amorphous phase of InGaZnO4 (270 K/ps quench), Ga atom (bonded to 4 O at 1.82 to 1.94 Å), pristine, quenched model 7 by LAK on r2SCAN geometries (remark: such values missed their lab check; a learned potential made the glass) → C_Q (e²qQ/h) of ⁷¹Ga 18.2 MHz